bare Rh(111) slab, surface Rh atom (bonded to 9 Rh, and to Co of the adsorbate; level with the adsorbate-free surface's top heavy atom) beside the adsorbed product of the step CoCp(CO)2 → Co(C5H5)(CO)* + CO*, adsorbed at an areal density of 1.01/nm² / PBEsol ΔSCF on r²SCAN+rVV10 geometries (remark: its lab check passed, but had no case like this; the product may have lower forms) / EB(Rh 3d5/2) (EF = 0, calibrated to one experimental line) 307.04 eV / Rh 3d5/2 CLS relative to the substrate component -0.18 eV